Simulation summary

DFT (PBE) run on NbReSi4 [C2/m, monoclinic], (001) biaxial strain, ε = +2.4% finished: longest Nb–X distance (X = first-shell neighbor) = 2.699 angstrom, perpendicular strain ε_⊥ along the (001) normal = -1.245 %